Simulation summary

| crystal | space group | case | theory | remark | electron band mass [m0] |
|---|---|---|---|---|---|
| H2 O2 Zn1 | - | isolated sheet | LDA+U | - | 0.52 |
| ScTaO4 (scandium tantalate) | P-4m2 | - | DFT-r2SCAN | doubtful | 0.72 |
| ordered Sn0.5Ge0.5Se0.5Te0.5 | Pmc21 | - | DFT (LDA) | doubtful: the gap is so narrow that the bands may be inverted | 0.23 |
| Al1 Cu1 I4 | - | isolated sheet, +1% biaxial strain in its plane | DFT-PBE | - | 0.66 |
| M'-type yttrium tantalate | - | +3% biaxial strain in the (100) plane | DFT-PBEsol | - | 1.87 |
| delta-rubidium lead iodide | - | - | DFT-PBEsol | - | 0.45 |
| O9 Pb3 Ti2 Zr1 | P4mm | +3% biaxial strain in the (001) plane, other dimensions held | DFT-PBEsol | - | 0.90 |
| S3 Se1 Te2 Zn6 | P3m1 | - | PW91 | - | 0.13 |
| Sc4InBN6 | P3m1 | - | DFT-PBEsol | - | 0.34 |
| Cs2 Se3 Si1 | C2/m | +1.8% shear strain between [001] and [010] | DFT-PBEsol | - | 1.20 |
| hexagonal boron nitride | - | +0.75% uniaxial strain along [0001] | DFT (LDA) | - | 0.52 |
| ordered Al0.5Ga1.5O3 | Cm | - | DFT-PBE | - | 0.26 |
| κ-alumina | - | +4.5% shear strain between [001] and [010] | DFT-PBE | - | 0.37 |
| ordered MoS0.25Se1.75 | Pm | -1.5% biaxial strain in the (001) plane | GFN1-xTB (tight binding) | doubtful: it relaxed to a cell whose proportions differ from the given one's by over 8% | 1.03 |
| ordered GaP0.125As0.75Sb0.125 | Pmm2 | -1% biaxial strain in the (001) plane | PBEsol+D3(BJ) | - | 0.04 |
| Ruddlesden–Popper Sr3Ti2O7 | I4/mmm | -2% biaxial strain in the (001) plane | DFT-PBE | - | 0.59 |
| Li2 O7 Pb1 Ta2 | I4/mmm | - | DFT-PBE | - | 0.46 |
| β-germanium nitride | - | -0.5% biaxial strain in the (0001) plane | DFT-PBEsol | - | 0.25 |
| Bi1 In3 O6 | R3 | - | DFT-PBEsol | - | 0.86 |
| Hf3ZrS8 | C2/m | +3% uniaxial strain along [001], other dimensions held | rev-vdW-DF2 | doubtful | 0.59 |
| ordered AlSb0.5As0.5 | P-4m2 | - | DFT-PBE | - | 0.11 |
| Al2 La1 O6 Y1 | R32 | - | DFT-PBE | - | 1.31 |
| beta-silicon tetrabromide | - | at 1 GPa | PBEsol+D3(BJ) | - | 1.01 |
| Mg6 S5 Te1 | P3m1 | - | DFT-PBE | - | 0.26 |